First-principles data

Compound  Space group  Case  Functional  Remark  Result
Fe2Rh3Cu  #123  -  r²SCAN  -  colour CIELAB (L*) 83; colour CIELAB (a*) -2; colour CIELAB (b*) 3; colour CIELAB (C*) 4
K3Bi2ScTe6  C2/m  -  r2SCAN+rVV10  -  volume 35 Å³/atom
Au3ZrTe4  #215  -  r2SCAN+rVV10  -  plasma frequency 2.66 eV; rms Fermi velocity 3.99 ×10⁵ m/s; resistivity times mean free path 28.8 ×10⁻¹⁶ Ω m²
La2Zn5Al3  #72  -  r²SCAN  -  volume 20 Å³/atom
Rb2Sn2O3  R-3m  119Sn Mössbauer spectrum  r²SCAN  -  isomer shift against CaSnO3 or SnO2 (Sn) 2.15 mm/s; quadrupole splitting (Sn) 1.73 mm/s; field gradient Vzz (Sn) -20.9 ×10²¹ V/m²; field gradient's asymmetry (Sn) 0.00
MgZr4Rh  #123  -  r²SCAN  -  calculated band gap 0.0 eV
BaNiCo3O8  #166  -  r2SCAN+U  -  volume 14 Å³/atom
Y4AuZn2Al  #166  -  r²SCAN  -  quadrupole coupling size (Al) 1.29 MHz; highest NQR line (Al) 0.388 MHz
Mg2NiPt  #65  -  r²SCAN  -  resistivity times mean free path along worst axis 15.8 ×10⁻¹⁶ Ω m²
TlCr3O8  #12  -  r2SCAN+U shifted to the HSE06 gap  -  refractive index at long wavelengths 2.21; electronic permittivity 4.88; refractive index at 589 nm 2.35; birefringence at long wavelengths 0.077; birefringence at 589 nm 0.123; Abbe number 10
Ta2Rh2GaSb  #122  -  r²SCAN  -  electrons per atom (filled shells, Ga 4p) 2.5; band centre from the valence band top (filled shells, Ga 4p) -2.20 eV; electrons per atom (filled shells, Sb 5s) 1.5; band centre from the valence band top (filled shells, Sb 5s) -10.35 eV; electrons per atom (filled shells, Sb 5p) 3.5; band centre from the valence band top (filled shells, Sb 5p) -3.81 eV
TiNbCo4  #216  -  r²SCAN  metallic, and in good metals electrons carry most of the heat  bulk over shear modulus 2.48; longitudinal sound speed 6.06 km/s; transverse sound speed 3.10 km/s; mean sound speed 3.47 km/s; Debye temperature 444 K; minimum lattice thermal conductivity 1.3 W/(m K)
ordered Sr1.5Ca0.5NI  #8  -  r2SCAN+rVV10  -  distance to the next valence band 0.00 eV
Y4CuGa12  #229  -  r²SCAN  -  interband ε2 (3 eV) 14; interband ε2 (5 eV) 7.0
MgPd6Pt5  #65  -  r²SCAN  -  states at the Fermi level per eV per atom of its element (Pd 4d) 1.28; states at the Fermi level per eV per atom of its element (Pt 5d) 1.20
Ca2Au3Zn4Al  #115  -  r²SCAN  -  unscreened plasma energy of free electrons 5.68 eV; least unscreened plasma energy over polarisations 3.98 eV; lowest plasmon 10.86 eV; plasmonic quality −ε1/ε2 at 633 nm 1.1; sunlight absorbed by an opaque piece 25 %; daylight through a 10 nm film 32 %
Sc5Ni9Si7  #174  -  r²SCAN  -  volume 14 Å³/atom
Y6Rh5Pt  #65  -  r²SCAN  -  absorption of a small sphere in water (400 to 700 nm) 25 μm²/μm³; absorption of a small sphere in water (700 to 1350 nm) 5.7 μm²/μm³
Ba2NiRh  R3m  -  r2SCAN+rVV10  -  interband ε2 (0.5 eV) 15; interband ε2 (0.75 eV) 23; interband ε2 (1 eV) 26; interband ε2 (1.25 eV) 24; interband ε2 (1.5 eV) 18; interband ε2 (2 eV) 12
Y2Cu3Ga  #44  -  r²SCAN  -  permittivity at 633 nm (ε1) -9.5; permittivity at 633 nm (ε2) 10
C18H12CrF6  #2  -  r2SCAN with spin–orbit coupling  -  r2SCAN gap with the coupling 1.23 eV
Rb3AgNi2F9  #12  -  HSE06  -  sizes of the largest moments within atomic spheres (Ni) 1.72 μB; sizes of the largest moments within atomic spheres (Ag) 0.59 μB
ordered ScMg0.5Zn1.5  #164  -  r²SCAN  -  interband ε2 (0.5 eV) 46; interband ε2 (0.75 eV) 35; interband ε2 (1 eV) 25; interband ε2 (1.25 eV) 17; interband ε2 (1.5 eV) 15; interband ε2 (2 eV) 13
Cs3NaHg2H8  P-3m1  -  r²SCAN  -  electrons per atom (filled shells, Cs 5p) 6.0; band centre from the valence band top (filled shells, Cs 5p) -7.59 eV; electrons per atom (filled shells, Hg 5d) 9.9; band centre from the valence band top (filled shells, Hg 5d) -5.62 eV; electrons per atom (filled shells, H 1s) 1.5; band centre from the valence band top (filled shells, H 1s) -1.54 eV